Y6SnS4 (space group Cmcm) by r²SCAN -> total magnetic moment per atom 0.00 μB/atom